Calculated properties

Compound	Case	Theory	Remark	Core-level F 1s binding energy (from the vacuum level of the adsorbate-free surface, calibrated to one measured line) [eV]
HfO₂(001) (monoclinic, clean surface)	F atom (in F4Mo; bonded to Mo, and to Hf of the surface) of reacted MoF6 (split into F4Mo (on Hf and O) and 2 × F (on Hf)), surface concentration Γ = 0.95 nm⁻²	HSE06 ΔSCF on r2SCAN+rVV10 geometries	its lab check passed, but had no case like this; the surface is metastable, as it has a lower form; other products may be lower	691.42